Simulation summary

r2SCAN predicts that Y interstitial in a-Zr2Al2O7 (net charge +3, Fermi energy at midgap, cell average over ground-state sites) (remark: not checked against measurements; a learned potential made the glass) has an E_sol (ref. bulk Y) of -4.58 eV and a solution energy relative to a free yttrium atom of -8.69 eV.
r2SCAN gives a Ga atom (bonded to 4 O; 3.84 Å from the defect) at an O vacancy holding two H (charge +2; as one H on metal and a hydroxyl; the missing O was bonded to 1 In, 1 Ga and 1 Zn; nearest metals Ga at 2.0 Å, In at 2.2 Å, Zn at 2.2 Å, Ga at 3.2 Å and Ga at 3.8 Å) in amorphous phase of In-Ga-Zn-O with 1:4:1 cation stoichiometry (remark: not checked against measurements; a learned potential made the glass; without the cell's charged background, about 0.2 eV higher per unit of positive charge; with the core hole its sign may differ) an initial-state Ga 1s binding energy relative to the average for gallium in the defect-free film of -0.17 eV and a ΔEB(Ga 1s, initial state) with respect to the same site in the defect-free cell of -0.14 eV.
r2SCAN gives Ga_As near the HfO2/GaAs(110) interface (7.3 Å into the GaAs from interface 1, the upper (110) face of GaAs against HfO2, site bonded to 4 Ga) (remark: one site in one model; shallow levels aren't counted) a most stable defect charge state with the Fermi energy at the valence-band maximum of GaAs of 0.00 e and a stable charge state for the Fermi level at the GaAs conduction band minimum of -2 e.
HSE06 gives a complex of hafnium replacing aluminum and silicon replacing aluminum in α-Al2O3 (R-3c, #167) (charge -1, spin 1/2, about C3 symmetry, nucleus: O with 4 Al at 1.86 to 1.98 Å, 3.0 Å from the atom with the most spin, mean of 3 alike) (remark: this charge is never the stable one) a l = 1 component of the spin population in the atom's PAW sphere of 0.014 electrons.
LAK on r2SCAN geometries gives an In atom (bonded to 6 O at 2.08 to 2.56 Å) in non-crystalline In-Ga oxide of metal composition In:Ga = 2:1 (quenched structure 3, no defects) (remark: such values missed their lab check, which had only other elements; a learned potential made the glass) an indium-115 quadrupolar coupling C_Q of -181 MHz.
r2SCAN on HSE06 geometries predicts that manganese replacing germanium in rutile GeO2 (P42/mnm, #136) (charge -1, spin 2, about D2h symmetry, nucleus: O with 2 Ge at 1.81 Å and 1 Mn at 2.04 Å, 2.04 Å from the atom with the most spin, mean of 2 alike) (remark: in a test radical the isotropic part was over 25% off the all-electron value) has a Fermi contact hyperfine coupling a_iso of ¹⁷O of -26.4 MHz and a ¹⁷O dipolar hyperfine coupling T (A∥ = a_iso + 2T) of -1.82 MHz.
LAK on r2SCAN geometries predicts that a Ga atom (bonded to 4 O; to 5 O without the defect; 3.30 Å from the defect) at interstitial H (charge -1; as a hydroxyl; nearest metals Ga at 2.3 Å, Zn at 2.5 Å, In at 2.6 Å, Ga at 3.1 Å and In at 3.1 Å) in amorphous phase of In-Ga-Zn-O with 2:3:1 cation stoichiometry (remark: such values missed their lab check; a learned potential made the glass; metals trap two of the electrons, and in HSE06 such forms are almost never as stable as charge +1; includes a lasting rearrangement of the glass) has a ⁷¹Ga C_Q of 24.2 MHz.
HSE06 gives an N dangling bond (backed by two Si) with S in place of the N near the interface of Si2N2O on Si(001) (3.2 Å into the amorphous Si2N2O from interface 2) (remark: one site in one model; shallow levels aren't counted) a stable defect charge state q from VBM to CBM of Si of 0.00 e.